DFT results

Calculations on the reaction CoCl(CO)3(g) + e⁻ → Co(CO)3⁺(g) + Cl(g) + 2e⁻ with B2GP-PLYP-D3(BJ)//ωB97X-D3(BJ) (remark: not checked against measurements; a ground state's spin is unsure) yield a 0 K thermochemical threshold energy of 10.73 eV.
With transition-state theory on HSE06-D3(BJ)//r2SCAN+rVV10, we obtain for HfI4 adsorbed on a full inhibitor layer of (dimethylamino)trimethylsilane (bound by SiMe3(NMe2) + H* → SiC3H9* + C2H7N; 2.8 per nm²) on a-SiO2 slab with 4.1 surface OH per nm² (10 Pa gas pressure, 1.45 nm² cell) (remark: not checked against measurements; one patch of a glass that a learned potential made; the slab has a lower form; with estimated vibrations) a log10 of the fractional coverage of physisorbed or chemisorbed intact molecules in equilibrium with the gas at 250 °C, not counting reactions of -8.5.